| Formula | Space group | Functional | Shear modulus G [GPa] | Elastic modulus (E) [GPa] |
|---|---|---|---|---|
| Al$_{3}$InN$_{4}$ | #8 | r2SCAN | 104 | 263 |
| Al$_{3}$PdSc$_{3}$Si$_{2}$ | #189 | r2SCAN+rVV10 | 79 | 193 |
| Nb$_{48}$Si$_{15}$As | #1 | r2SCAN | 76 | 202 |
| RhIr2 | Immm | r2SCAN | 215 | 535 |